[DFT-PBEsol] ScAsO3 in R3m, #160: CBM effective mass = 1.10 m_0
[DFT-r2SCAN] Ca2Cs4Cl4IBr3 in Amm2, #38: CBM effective mass = 0.38 m_0
[r2SCAN-L] Ga2InTe2Se in Cm, #8: CBM effective mass = 0.23 m_0
[DFT-r2SCAN] BaSrMn2F12 in R-3m (remark: doubtful): CBM effective mass = 3.58 m_0
[MS0] Mg2GeSiO6 in P21/c, #14: CBM effective mass = 0.47 m_0
[DFT (LDA)] Pb2HgS3 in C2/m: CBM effective mass = 0.20 m_0
[OFR2] Be2GeSiAs2P2 in P1, #1: CBM effective mass = 0.32 m_0
[DFT (LDA)] AlInS2Se in Cmc21, #36: CBM effective mass = 0.22 m_0